{"compound": "6H-ZnS", "space_group": "P63mc", "system": "-1% biaxial strain in the (10-10) plane", "method": "PBEsol", "ΔE vs. the undeformed cell [meV per atom]": 1.965, "⟨σ_∥⟩ (tension positive) [GPa]": -1.409}